Computed values

CuPdAu₇ (P312) was studied in r²SCAN, where its crystallographic density D_x equals 17.16 g/cm^3, its mean distance to the closest neighbouring atom equals 2.803 Å, its unit-cell parameter a equals 4.985 Å, its unit-cell parameter c equals 6.964 Å, its mean interatomic distance between palladium and its 12 nearest neighbouring atoms equals 2.845 Å and its mean interatomic distance between copper and its 12 nearest neighbouring atoms equals 2.838 Å.
Zr₄Ti₄Si₃Ge (I4mm) was studied in r²SCAN, where its crystallographic density D_x equals 5.561 g/cm^3, its mean distance to the closest neighbouring atom equals 2.716 Å, its unit-cell parameter a equals 5.385 Å, its unit-cell parameter c equals 14.69 Å, its mean interatomic distance between silicon and its 9 nearest neighbouring atoms equals 2.744 Å and its mean interatomic distance between germanium and its 9 nearest neighbouring atoms equals 2.760 Å.